Simulation summary

| Crystal | Space group | Theory | Remark | Hole mass (harmonic mean over directions) [m_e] |
|---|---|---|---|---|
| monoclinic H2CdTiO4 | #6 | mBJ | - | 1.348 |
| cubic KBaF3 | #221 | AM05 | doubtful | 1.797 |